r2SCAN+D3(BJ) run on tetragonal yttrium orthoniobate (I4_1/a), +0.75% [001] uniaxial strain finished: static dielectric constant = 19
GW (G0W0@r2SCAN) run on ordered MgSe0.8Te0.2 (R3m) finished: computed smallest direct gap = 3.149 eV
HISS run on WSe3 (Imma) finished: density of states within about 0.4 eV of the Fermi level = 0.444 states/eV per atom, highest zone-centre vibration of the computed cell = 305.4 cm⁻¹
PET-OMat-S (machine-learned potential) run on CuHg2GaTe2SeS (P1) finished: volume = 28 Å³/atom
DFT (PBEsol) run on C1 N1 V1 Zr3 (Imm2) finished: formation energy = -0.9 eV/atom
WC run on Nb1 Ru4 Sc1 (F-43m) finished: density of states within about 0.2 eV of the Fermi level = 1.113 states/eV per atom
DFT (r2SCAN) run on ordered In0.5Al0.5P0.25Sb0.75 (P-4m2) (remark: without LO-TO splitting) finished: highest zone-center phonon frequency = 338 cm-1
DFT (PBEsol) run on Ba1 Br6 Cs1 K1 Mn1 (P3m1) finished: formation energy = -1.7 eV/atom
DFT (r2SCAN) run on ordered AlP0.4As0.2Sb0.4 (R3m), -2% isotropic strain within the (0001) plane finished: energy relative to the unstrained cell = 9.731 meV/atom, mean in-plane stress, positive in tension = -3.291 GPa
DFT (r2SCAN) run on ScZrIn6 (P4/mmm) finished: density of states within about 0.2 eV of the Fermi level = 0.374 states/eV per atom
DFT (PBEsol) run on Al1 As4 Ga1 In1 V1 (Pm), +2.4% [100] uniaxial strain finished: largest spin moment on one atom = 1.778 μB, energy relative to the unstrained cell = 2.879 meV/atom, uniaxial stress, positive in tension = 1.662 GPa
rVV10 run on Hf1 S2 Se4 Zr2 (P3m1) finished: volume = 25 Å³/atom